Task: estimate the r2SCAN result for Fe_Si at the C core of the 90° Shockley partial dislocation in SiC (space group F-43m) (Burgers vector 1/6⟨112⟩, line along ⟨110⟩, glide plane (111), core structure: glide set, with the double-period reconstruction, one defect per 12.3 Å of line).
Answer: Fe nearest-neighbour distance at the dislocation core (q = 0) 1.92 Å, net atomic charge of Fe at the dislocation core from Löwdin population analysis, charge state 0 1.30 e, Hirshfeld moment on the Fe atom at the dislocation core (q = 0) 3.20 μB, separation between the most favourable binding site and the centre of the dislocation core in charge state 0 0.7 Å and excess Voronoi volume of its most stable site in the clean dislocation core, for charge state 0 5.1 %